First-principles data

ordered Mg$_{0.25}$Zn$_{0.75}$O (P3m1) by PBEsol -> atomic volume 11.9 Å3/atom
Sr$_6$CN$_2$Te (P4/mmm), at 6 GPa by PBEsol -> atomic volume 22.9 Å3/atom